Computed values

Ba3CaBi4S8F4, sheet by PET-OMat-S+D3(BJ) (machine-learned potential) (remark: doubtful: the cell and its end members may not have kept one structure) -> mixing energy relative to isostructural CaBiS2F and BaBiS2F sheets 8.796 meV per atom